- a-GaZnO (Ga:Zn = 1:5), O atom (bonded to 1 Ga and 2 Zn at 1.82 to 1.97 Å) (the lower in coupling of 2 such), sample 1, generated by quenching, no defect introduced: LAK on r2SCAN geometries (remark: such values missed their lab check; a learned potential made the glass) ¹⁷O QCC (C_Q) 4.97 MHz
- one Ti atom on free-standing pristine monolayer GaSe: r2SCAN+rVV10 (remark: this method missed its lab check; a lower state that displaces an atom of the sheet isn't counted) adsorption energy at the most stable site, relative to the isolated atom (positive = bound) 2.47 eV, lowest-energy-site energy with respect to bulk titanium 2.41 eV
- antipolar Pbca ZrO2 (100) slab in vacuum (6 cation layers), indexed with a = 10.1 Å, b = 5.3 Å, c = 5.1 Å, 2 × (O → 2 F) per 27 Å² surface cell on each side: one-shot HSE06 on r2SCAN+rVV10 orbitals and geometries (remark: this method missed its lab check; the k-mesh can miss a band edge) IE from the bulk valence band edge (two-face mean) 8.84 eV
- SiOCH model surface of methylated a-SiO2 (2.8 Si-CH3/nm², 1.4 OH/nm²), reaction Ru(dmbd)(CO)3 → Ru(dmbd)(CO)2* + CO (Ru(dmbd)(CO)3 = tricarbonyl(2,3-dimethylbutadiene)ruthenium) at a full inhibitor layer of acetic acid (bound by AcOH + OH* → C2H3O2* + H2O; 0.7 per nm²), supercell area 1.45 nm², p_gas = 10 Pa: transition-state theory on optB88-vdW//r2SCAN+rVV10 (remark: not checked against measurements; an unconfirmed saddle; one patch of a glass that a learned potential made; the slab may have a lower form; with estimated vibrations) log10 of the site-normalised net rate (s⁻¹) at 150 °C, parallel reactions not considered -11.7, log10 of the site-normalised net rate (s⁻¹) at 250 °C, parallel reactions not considered -9.8, log10 of the site-normalised net rate (s⁻¹) at 350 °C, parallel reactions not considered -8.5
- clean W(110), full inhibitor layer of N,N-dimethylaniline (bound by PhNMe2 → C8H10N* + ½ H2), inhibitor coverage 2.0 nm⁻² (molecules), 1.48 nm² cell: RPBE//r2SCAN+rVV10 (remark: r2SCAN+rVV10 missed its lab check on layers' densities and losses) mean per-molecule reaction energy (ΔE) -0.12 eV, reaction energy of re-inserting the least stable molecule into the layer 0.62 eV
- ZnEt2 adsorbed on bare amorphous InGaZnO4, adsorbed without dissociation, 0.86/nm²: r2SCAN+rVV10 (remark: one small patch, and a learned potential made the glass; at best metastable, as a reacted form is lower in r2SCAN+rVV10) slab deformation energy 0.65 eV, adsorbate strain energy (distortion/interaction analysis) 1.14 eV, interaction energy between the deformed adsorbate and the deformed surface -3.52 eV, nonlocal correlation contribution to the adsorption energy (dispersion) -0.47 eV
- gaseous YH3, name: yttrium trihydride: binary-encounter-Bethe (BEB) theory on Hartree-Fock orbitals with an ωB97M-V threshold (remark: not checked against measurements; Hartree-Fock's electronic state may differ from DFT's) electron-impact total ionization cross section (TICS) at 10 eV 0.166 Å², electron-impact total ionization cross section (TICS) at 12 eV 1.16 Å², electron-impact total ionization cross section (TICS) at 15 eV 2.74 Å², electron-impact total ionization cross section (TICS) at 20 eV 4.56 Å², electron-impact total ionization cross section (TICS) at 30 eV 6.22 Å², electron-impact total ionization cross section (TICS) at 50 eV 6.95 Å²
- Ni13Ga9 (C2/m), r2SCAN structure, axes b < c < a: r2SCAN + spin-orbit coupling resistivity times electron mean free path (same λ for all states, from the directional mean of the conductivity) 17.0 ×10⁻¹⁶ Ω m²
- gas-phase reaction Ga(NMe2) → Ga + NMe2: a collision-limit estimate on r2SCAN-D4//PBE0-D3(BJ) (remark: not checked against measurements) log10(k∞,max/s⁻¹) at 200 °C -15.3, log10(k∞,max/s⁻¹) at 300 °C -9.7, log10(k∞,max/s⁻¹) at 400 °C -5.8
- a 5-layer stack of WS2 in AbA BcB CaC AcA BaB stacking, sites lettered from the bottom, anions in capitals: DFT (LDA) (remark: not checked against measurements) E_VBM − E_vac (top side) -5.229 eV, E_CBM w.r.t. the vacuum above the top surface -4.288 eV
- 4H-SiC, carbon-site cobalt, site 2a, first coordination shell 4 × Si, average site–Si distance 1.89 Å: DD-RSH-CAM (remark: a further charge may be stable; this method missed its lab check) q_max (stable charge states) 3 e, minimum stable charge state -1 e
- skutterudite LaOs4As12, after r2SCAN structural relaxation: r2SCAN + spin-orbit coupling ρ₀λ product (constant mean free path approximation) 35.6 ×10⁻¹⁶ Ω m²
- gaseous ScCl3(OMe2), name: trichloro(dimethyl ether)scandium: ωB97M-V without VV10//ωB97X-D3(BJ) dipole moment μ 6.27 D
- dissociation of MoCl5* into MoCl4* and Cl* on Si-terminated hexagonal MoSi2(10-11): RPBE//rev-vdW-DF2 (remark: the surface itself rearranges; it probably has a faster way to split) activation energy from the adsorbed reactant 0.22 eV, apparent activation energy relative to the gas-phase reactant -0.92 eV
- reaction RhCp(CO)2* → Rh(cyclo[CCHCHCHCH])(CO)2* + H* on Rh(111) precovered with 5.1 H per nm², in-plane cell area 1.57 nm²: RPBE//rev-vdW-DF2 activation energy from the adsorbed reactant 1.23 eV, apparent activation energy relative to the gas-phase reactant -0.09 eV, ΔEa,app (covered − clean), with gas-phase reference states 0.16 eV
- clean Mo(110), reaction Mo(CO)6 → Mo(CO)5* + CO* at a full inhibitor layer of trimethoxy(propyl)silane (bound by Si(nPr)(OMe)3 → SiC5H13O2* + CH2O* + ½ H2; 2.0 per nm²), A = 1.54 nm² per cell: r2SCAN+rVV10 (remark: not checked against measurements; other bonds change too; the inhibitors move aside, over an unknown barrier) final-state energy with products adsorbed, relative to reactants at infinite separation -2.87 eV
- product complex of the gas-phase protolysis Ir(acac)3 + HCl → Ir(acac)2Cl + Hacac, singlet; Hacac: acetylacetone (enol), acac: acetylacetonate: PW6B95-D3(BJ)//ωB97X-D3(BJ) (remark: not checked against measurements) ΔH_298 with respect to the isolated reactants -29.5 kJ/mol
- clean RuAl(110), surface Ru atom (bonded to 6 Al and 4 Ru, and to O and C of the adsorbate; 0.1 Å above the adsorbate-free surface's top heavy atom; one of 3 alike) beside intact adsorbed tricarbonyl(1,3-cyclohexadiene)ruthenium, adsorbate coverage of 1.00 per nm²: PBEsol ΔSCF on r2SCAN+rVV10 geometries (remark: its lab check passed, but had no case like this) binding energy offset of the ruthenium 3d5/2 photoemission peak from the substrate's own peak 0.27 eV
- MgO (#225), magnesium-site sodium paired with a magnesium monovacancy, lowest-energy configuration for each charge state: DFT-HSE06 (remark: the supercell may bias an open shell's anisotropy; not checked against measurements) biaxial strain coefficient of the defect formation energy ((001) plane, tensile positive), lowest value over all orientations, charge state +1, Fermi energy at the valence-band edge -123 meV/%, largest (most positive) strain derivative of the formation energy among defect orientations, (001) biaxial tension, charge state +1, Fermi level at the valence band maximum -108 meV/%, minimum ∂E_form/∂ε over orientations, uniaxial tension along [110] with lateral relaxation, charge state +1, Fermi level at Ev -61 meV/%, upper limit over orientations of the formation energy vs. tensile strain slope, uniaxial stress along [110], charge +1, Fermi energy at the valence band edge -43 meV/%
- the aqueous cleavage of the Si-F bond of Si(OSiH3)(OH)2-F (a cluster model of fluorinated SiO2) by water, 3 further explicit waters, in pure water, associative path: ωB97M-V/SMD//B3LYP-D4 (remark: this method missed its lab check) electronic energy of the product complex relative to the isolated reactants -16.7 kJ/mol
- pair of neutral Cl and Ti atoms in vacuum, lowest electronic state obtained, classical binary collision, repulsive part of the potential only, energy in the centre-of-mass frame: scalar-relativistic Hartree-Fock (remark: not checked against measurements) σm at 100 eV 3.40 Å², σm at 300 eV 1.96 Å², σm at 1000 eV 0.921 Å², σm at 3000 eV 0.407 Å²
- Al-substituted 4H-SiC (P63mc, 6.25% of Si atoms replaced, dopant density 3.0×10²¹ cm⁻³), periodically repeated neutral dopants, h site coordinated by 4 C, r2SCAN lattice constants of the pristine host, site symmetry 3m, no SOC: HSE06 on r2SCAN geometries (remark: this method missed its lab check; another form is close in energy, and other methods may prefer it) calculated band gap change of the undoped host at the same hole concentration in a jellium background -0.040 eV, optical effective mass of the undoped host with the same number of holes in a jellium background 1.03 m₀, unscreened plasmon energy of the undoped host at matched hole density in a homogeneous neutralizing background 2.02 eV
- oxygen adatom defect on an unsupported buckled honeycomb arsenic monolayer: r2SCAN+rVV10 (remark: an unsure charge correction; such values missed their lab check) (0/−2) thermodynamic transition level above the valence band edge 2.56 eV, (0/−2) thermodynamic transition level below the conduction band edge -0.64 eV, charge-state transition energy E(0/-2) on the absolute vacuum scale -3.11 eV
- diffusion of the Al self-interstitial in bulk IrAl: DFT-PBEsol (remark: the same calculation in r2SCAN missed its lab check) diffusion barrier 0.51 eV